{"compound": "reaction Ru(C2H5)Cp(CO)2* → Ru(cyclo[CCHCHCHCH])(C2H5)(CO)2* + H* on Ru(0001) precovered with 10.1 O per nm²", "system": "slab cell with a surface area of 1.59 nm²", "method": "rev-vdW-DF2", "C-H separation at the saddle point for the dissociating bond [Å]": 1.69, "ν‡ (magnitude of the imaginary frequency, fixed slab) [cm-1]": 838, "net QTAIM charge on the adsorbate in the transition state [e]": 0.06, "zero-point energy contribution to the forward activation barrier [eV]": -0.19}
{"compound": "cyclo[C(CHCH3)CHCHCHCHCH]* → cyclo[C(CHCH2)CHCHCHCHCH]* + H* on Mo(110)", "method": "rev-vdW-DF2", "C-H separation at the saddle point for the dissociating bond [Å]": 1.52, "ν‡ (magnitude of the imaginary frequency, fixed slab) [cm-1]": 996, "net QTAIM charge on the adsorbate in the transition state [e]": -1.47, "zero-point energy contribution to the forward activation barrier [eV]": -0.14}